At the PET-MAD-S 1.6+D3(BJ) (machine-learned potential) level, a Cd(Cu) center in BaLaCuS3 (Pnma) (1 in 8) shows a substitution energy of 0.53 eV.
At the rVV10 level, ZrVSnSe6 (Cm) shows a density of states within about 0.2 eV of the Fermi energy of 0.544 states/eV per atom, a spin polarization around the Fermi energy of 53.19 % and a largest atomic spin magnetic moment of 1.130 Bohr magnetons.